Computed values

[r²SCAN] Ca2Pd4As3 (P-62m, hexagonal): ρ_calc = 7.25 g/cm^3, energy above the convex hull of competing phases = 14 meV atom⁻¹, cohesive energy (E_coh) = 4.10 eV per atom, Fermi-level density of states = 0.61 per eV per atom
[r2SCAN+rVV10] MgCdZn2Te4 (I-42m): ρ_calc = 5.22 g/cm^3, energy above the convex hull of competing phases = 17 meV atom⁻¹, cohesive energy (E_coh) = 2.70 eV per atom
[r²SCAN] SrPdIn6 (P4/mmm, tetragonal): ρ_calc = 7.06 g/cm^3, energy above the convex hull of competing phases = 5 meV atom⁻¹, cohesive energy (E_coh) = 2.97 eV per atom, Fermi-level density of states = 0.31 per eV per atom
[r2SCAN+D4] Ge2Sb2Se5 (P-3m1, trigonal): ρ_calc = 5.78 g/cm^3, energy above the convex hull of competing phases = 45 meV atom⁻¹
[r2SCAN+rVV10] KLiBi2S4 (R-3m, rhombohedral): ρ_calc = 5.13 g/cm^3, energy above the convex hull of competing phases = 6 meV atom⁻¹, cohesive energy (E_coh) = 3.40 eV per atom
[r²SCAN] SrZnAl (Pnma, orthorhombic): ρ_calc = 4.13 g/cm^3, energy above the convex hull of competing phases = 20 meV atom⁻¹, cohesive energy (E_coh) = 2.55 eV per atom, Fermi-level density of states = 0.59 per eV per atom
[r2SCAN+rVV10] In2Te (P-3m1): ρ_calc = 5.72 g/cm^3, energy above the convex hull of competing phases = 80 meV atom⁻¹, cohesive energy (E_coh) = 2.80 eV per atom, Fermi-level density of states = 0.21 per eV per atom [expt.: In2Te (phase not stated): density 6.47 g/cm³]
[r2SCAN+rVV10] ScHfRu2 (Fm-3m, cubic): ρ_calc = 10.81 g/cm^3, energy above the convex hull of competing phases = -9 meV atom⁻¹, cohesive energy (E_coh) = 6.83 eV per atom, Fermi-level density of states = 0.42 per eV per atom
[r2SCAN+rVV10] Ag2CdSnSe2S2 (C2, monoclinic): ρ_calc = 5.39 g/cm^3, energy above the convex hull of competing phases = 20 meV atom⁻¹, cohesive energy (E_coh) = 3.23 eV per atom
[r2SCAN+U] low-temperature tetragonal La2CoO4: ρ_calc = 6.81 g/cm^3, energy above the convex hull of competing phases = 12 meV atom⁻¹
[r²SCAN] BZO (BaZrO3) (P63/mmc, hexagonal): ρ_calc = 5.94 g/cm^3, energy above the convex hull of competing phases = 66 meV atom⁻¹, cohesive energy (E_coh) = 6.77 eV per atom [expt.: BaZrO3 (cubic, Pm-3m): density 6.26 g/cm³ (theoretical density)]
[r²SCAN] Dy3Ag3Sb4 (I-43d, cubic): ρ_calc = 8.89 g/cm^3, energy above the convex hull of competing phases = 118 meV atom⁻¹
[r²SCAN] Sc4Pt3Zn (R-3m): ρ_calc = 9.65 g/cm^3, energy above the convex hull of competing phases = 8 meV atom⁻¹, cohesive energy (E_coh) = 5.43 eV per atom, Fermi-level density of states = 0.60 per eV per atom
[r²SCAN] La2(CN2)3 (R-3c, rhombohedral): ρ_calc = 3.10 g/cm^3, energy above the convex hull of competing phases = 47 meV atom⁻¹, cohesive energy (E_coh) = 6.28 eV per atom
[r²SCAN] Ti4TaN4 (I4/m): ρ_calc = 7.44 g/cm^3, energy above the convex hull of competing phases = 41 meV atom⁻¹, cohesive energy (E_coh) = 6.78 eV per atom, Fermi-level density of states = 0.40 per eV per atom
[r2SCAN+rVV10] InAl2P3 (Cc, monoclinic): ρ_calc = 3.31 g/cm^3, energy above the convex hull of competing phases = 3 meV atom⁻¹, cohesive energy (E_coh) = 4.07 eV per atom